Calculated properties

Compound  Method  Static εr
2H-WSSe  PBE+D3(BJ)  12.6